Computed values

Ca2PtRhO6(001) slab (C2/m), outermost layer O, subsurface Rh and, on the other side, outermost layer CaO, subsurface O | DFT-r2SCAN | γ_avg: 1.61 J/m2 | tensile surface stress averaged over both faces and all in-plane directions: 0.1 N/m
Mn3FeB4(001) slab (Pm), outermost layer Fe, subsurface B and, on the other side, outermost layer Mn, subsurface B, B, Mn and Mn | DFT-r2SCAN | γ_avg: 3.06 J/m2 | tensile surface stress averaged over both faces and all in-plane directions: -0.3 N/m
Ba3Ga4Si2 (C2/m), (100) surface, ending in Ba over Ga and Si and, on the other side, ending in Ga over Si | DFT-r2SCAN | γ_avg: 0.89 J/m2 | tensile surface stress averaged over both faces and all in-plane directions: 0.1 N/m
Ca2AlSbO6(001) slab (P21/c), outermost layer 2 O, subsurface AlSb and, on the other side, outermost layer Ca2O2, subsurface 2 O | DFT-r2SCAN | γ_avg: 1.50 J/m2 | occupied surface-state energy referenced to the valence band top: 0.52 eV | onset of empty surface states below the bulk CB edge: 1.65 eV | tensile surface stress averaged over both faces and all in-plane directions: 2.3 N/m
Ba2LaCu3O7 (Pmmm), (100) surface, ending in Ba2LaO2 over Cu3O5 and, on the other side, ending in Cu3O5 over Ba2LaO2 | DFT-r2SCAN | γ_avg: 1.30 J/m2 | tensile surface stress averaged over both faces and all in-plane directions: 1.2 N/m
La2Ni2SbAs(10-12) slab (P-6m2), outermost layer NiSb, subsurface La and, on the other side, outermost layer NiAs, subsurface La | DFT-r2SCAN | γ_avg: 0.96 J/m2 | tensile surface stress averaged over both faces and all in-plane directions: 0.8 N/m
half-Heusler YNiBi(100) slab, outermost layer Ni, subsurface YBi and, on the other side, outermost layer YBi, subsurface Ni | DFT-r2SCAN | γ_avg: 1.21 J/m2 | tensile surface stress averaged over both faces and all in-plane directions: 0.1 N/m
Cu2InBSe4(110) slab (I-4), outermost layer Se, subsurface CuB and, on the other side, outermost layer Se, subsurface CuIn | DFT-r2SCAN | γ_avg: 0.35 J/m2 | tensile surface stress averaged over both faces and all in-plane directions: 0.6 N/m
HfTaFe4(100) slab (F-43m), outermost layer Hf, subsurface 2 Fe and, on the other side, outermost layer 2 Fe, subsurface Ta | DFT-r2SCAN | γ_avg: 2.83 J/m2 | tensile surface stress averaged over both faces and all in-plane directions: 2.2 N/m
Y11Sn10(001) slab (I4/mmm), outermost layer Y4Sn8, subsurface 4 Y and, on the other side, outermost layer 4 Y, subsurface Sn | DFT-r2SCAN | γ_avg: 0.97 J/m2 | tensile surface stress averaged over both faces and all in-plane directions: 0.6 N/m
Y3Mg2Ir2PtZn (Amm2), (011) surface, ending in Zn over Ir and, on the other side, ending in YMgPt over Mg | DFT-r2SCAN | γ_avg: 1.32 J/m2 | tensile surface stress averaged over both faces and all in-plane directions: 0.6 N/m
Sc4Ni2IrCu(10-11) slab (R-3m), outermost layer Cu, subsurface Sc and, on the other side, outermost layer Sc, subsurface Ni, Sc and Ir | DFT-r2SCAN | γ_avg: 1.72 J/m2 | tensile surface stress averaged over both faces and all in-plane directions: 1.4 N/m
Ti3Co5B2(310) slab (P4/mbm), outermost layer a half-occupied layer of Co, subsurface 2 Co, 2 Co, CoB, Ti, Ti, Ti2Co2B2, Ti, Ti, CoB, 2 Co, 2 Co, 2 Co and CoB and, on the other side, outermost layer a half-occupied layer of Co, subsurface CoB, Ti, Ti, Ti2Co2B2, Ti, Ti, CoB, 2 Co, 2 Co, 2 Co, CoB, Ti, Ti, Ti2Co2B2, Ti, Ti, CoB, 2 Co and 2 Co | DFT-r2SCAN | γ_avg: 2.99 J/m2 | tensile surface stress averaged over both faces and all in-plane directions: 2.2 N/m
tetragonal magnesium orthotitanate(100) slab, outermost layer 2 O, subsurface 2 Ti and, on the other side, outermost layer Mg3TiO4, subsurface 2 O and 2 Mg | DFT-r2SCAN | γ_avg: 1.81 J/m2 | occupied surface-state energy referenced to the valence band top: 1.22 eV | tensile surface stress averaged over both faces and all in-plane directions: -1.2 N/m
Mg15Si(0001) slab (P-6m2), outermost layer 4 Mg, subsurface Mg and, on the other side, outermost layer Mg, subsurface 3 Mg | DFT-r2SCAN | γ_avg: 0.57 J/m2 | tensile surface stress averaged over both faces and all in-plane directions: 1.0 N/m
Sm2Mn12P7(21-30) slab (P-6), outermost layer Mn, subsurface MnP, Mn, P, Mn, MnP, Mn, Mn and SmMnP and, on the other side, outermost layer Mn, subsurface SmP | DFT-r2SCAN | γ_avg: 1.51 J/m2 | tensile surface stress averaged over both faces and all in-plane directions: 0.1 N/m